Computed values

At the r2SCAN+D3(BJ)-ATM level, the (001) face of Sr3AgIn (Cmcm, No. 63) (film thickness 11.3 Å) shows a surface formation energy of 0.6 J/m^2.
According to LDA, SrCa8Pd6 (R-3) has a DOS within ~0.4 eV of EF of 0.460 states/eV per atom.
According to r2SCAN, ordered La4As2.5P0.5 (I-4, No. 82) has a DOS within ~0.4 eV of EF of 0.843 states/eV per atom.
According to vdW-DF2, Ti_Zr in Zr2Pd9Ga (P4/mmm, No. 123) (1 of 4 replaced) has a DOS within ~0.4 eV of EF of 0.352 states/eV per atom.
At the HSE06 level, Mg6STeSe4 (C2/m, No. 12) shows a calculated band gap of 2.2 eV.
According to SOGGA, Mg3ScRu2Ir2Zn4 (Cm, No. 8) (remark: doubtful: it includes the strain energy of another functional's geometry) has a Mg2RuIrZn2–Sc2RuIrZn2 mixing energy (Amm2 endmembers as reference) of -26.76 meV/atom.
At the HSE06+D3(BJ) level, Mg_Sb (next to 6 Se) in ScSbSe2Te (P1, No. 1) (1 of 6 replaced) shows a ΔE_sub of -1.9 eV.
At the r2SCAN+SOC level, neutral H_i in LaCu5 (F-43m, No. 216) (24-atom host supercell) shows a DOS within ~0.4 eV of EF of 0.411 states/eV per atom.
According to TM, W3Cr2 (P4/mmm, No. 123) (remark: doubtful: it includes the strain energy of another functional's geometry) has an E_f of 0.1 eV per atom.
According to r2SCAN, a thin (10-11)-oriented layer of Fe3Ga2 (approx. thickness 8 Å, Mo instead of the outermost Fe) (remark: doubtful) has an electron work function of 4.2 eV.
At the EV93 level, a thin (110)-oriented layer of Sr2CaMg3 (thickness t ≈ 9 Å (ordered-cell indices)) shows a DOS within ~0.2 eV of EF of 1.014 states/eV per atom.
At the WC level, the (10-11) face of alpha-rhombohedral B (film thickness 4.0 Å) shows an ionisation energy of 5.3 eV.